Calculated properties

[LAK] L21 YPd2In, r2SCAN structure (remark: the lattice has imaginary phonons at 295 K in one or more functionals): ρ₀λ figure of merit in the constant-mean-free-path approximation = 10.5 ×10⁻¹⁶ Ω m²
[r2SCAN-D4//PBE0-D3(BJ)] gas-phase reaction IrCp(CO)2 → IrCp(CO) + CO (remark: not checked against measurements; a ground state's spin is unsure): molar reaction enthalpy at 298 K = 299.6 kJ/mol
[PBEsol on rescaled r2SCAN geometries] Cu in Fm-3m, no. 225, suspended 1.02 nm diameter [110]-oriented nanowire, 18 atoms per repeat, 300 K, current along the wire (remark: not checked against measurements): G_ball = 11.4 G₀, conductance per unit cross-section in the ballistic limit = 1.09 ×10¹⁵ S/m², specific ballistic conductance (G/A) divided by its bulk value = 0.924, bulk-normalized conductivity (CRTA, same τ as bulk) = 0.812
[r2SCAN+rVV10] methylated amorphous SiO2 (a model of SiOCH), with 2.8 Si-CH3 and 1.4 OH per nm², reaction O-H* + TiBr4 → O-TiBr3* + HBr at a full inhibitor layer of (dimethylamino)trimethylsilane (bound by SiMe3(NMe2) + H* → SiC3H9* + C2H7N; 0.7 per nm²), 1.45 nm² cell (remark: one patch of a glass that a learned potential made; the slab may have a lower form): atoms-in-molecules (AIM) charge of the reacting O atom at the transition state = -1.41 e, atoms-in-molecules (AIM) charge of the reacting H atom at the transition state = 0.43 e, atoms-in-molecules (AIM) charge of the reacting Ti atom at the transition state = 1.98 e, atoms-in-molecules (AIM) charge of the reacting Br atom at the transition state = -0.46 e